Within hybrid DFT (HSE06), Tl2PbHgTe4 [C222] is found to have a theoretical band gap of 0.00 eV.

cesium metaphosphate [P212121] was studied in hybrid DFT (HSE06), where its theoretical band gap equals 7.30 eV.